First-principles data

Task: estimate the PBE+D3(BJ) result for hexagonal ZnSe (remark: doubtful: it includes the strain energy of another functional's geometry).
Answer: energy relative to the zinc blende structure 6.96 meV/atom

Q: What does DFT-LDA give for hexagonal CdTe?
A: The energy relative to the zinc blende structure is 4.49 meV/atom.

Q: What does r2SCAN meta-GGA give for rock-salt ZnS?
A: The energy relative to the zinc blende structure is 313.9 meV/atom.

Task: estimate the r2SCAN meta-GGA result for 15R-SiC (R3m).
Answer: energy relative to the zinc blende structure -0.03 meV/atom

Task: estimate the r2SCAN+rVV10 result for wurtzite InSb (P6₃mc) (initial structure: wurtzite).
Answer: energy relative to the zinc blende structure 11.88 meV/atom

Q: What does GGA-PBE give for wurtzite BP (P6₃mc)?
A: The energy relative to the zinc blende structure is 11.28 meV/atom.

Task: estimate the GFN1-xTB (tight binding) result for hexagonal BN (P6̄m2) (relaxed from P6̄m2).
Answer: energy relative to the zinc blende structure 116.3 meV/atom

Task: estimate the PET-OMAD-S (machine-learned potential) result for NaCl-type ZnTe.
Answer: energy relative to the zinc blende structure 234.4 meV/atom